Simulation summary

At the r²SCAN level, Ti₂CN (space group Pmma, No. 51) shows a DOS near EF (about ±0.2 eV) of 0.419 states/eV per atom.
According to r2SCAN+SOC, BaSrRhGe (space group R3m) has a DOS near EF (about ±0.2 eV) of 0.997 states/eV per atom and a mean magnitude of the group velocity on the Fermi surface of 2.249 10⁵ m/s.
According to r²SCAN, La2Pt2Hg (space group Immm) (on the lattice of La2Pt2Zn) has a DOS near EF (about ±0.2 eV) of 0.663 states/eV per atom.
At the GGA-PBEsol level, Fr₂AuCl₅ (francium gold chloride) (space group P4/mmm, No. 123) shows a DOS near EF (about ±0.2 eV) of 0.439 states/eV per atom, a modulus of rigidity (Hill average) of 6.92 GPa, a modulus of elasticity (Hill average) of 17.44 GPa, a second-order elastic constant C11 of 22.26 GPa, a second-order elastic constant C12 of 2.94 GPa and a second-order elastic constant C13 of 7.57 GPa.
According to HSE06, intermetallic Pd₃In (space group Pm-3m, No. 221) has a DOS near EF (about ±0.2 eV) of 0.449 states/eV per atom.
At the HSE06 level, CaAuGe (calcium gold germanide) (space group P-6m2, No. 187) shows a DOS near EF (about ±0.2 eV) of 0.219 states/eV per atom and a mean magnitude of the group velocity on the Fermi surface of 8.837 10⁵ m/s.
According to rVV10, Co₂CrTe₄ (cobalt chromium telluride) (space group P-42m, No. 111) (remark: not the ground state) has a DOS near EF (about ±0.2 eV) of 0.816 states/eV per atom, a degree of spin polarisation around EF of 29.93 %, a modulus of rigidity (Hill average) of 9.39 GPa, a modulus of elasticity (Hill average) of 25.13 GPa, a second-order elastic constant C11 of 47.29 GPa and a second-order elastic constant C12 of 8.56 GPa.
At the mBEEF level, PdFeOTe (space group P4/nmm, No. 129) (remark: doubtful: it relaxed to a cell whose proportions differ from the given one's by over 8%) shows a DOS near EF (about ±0.2 eV) of 0.415 states/eV per atom, a degree of spin polarisation around EF of -33.20 % and a largest atomic spin magnetic moment of 3.818 μB.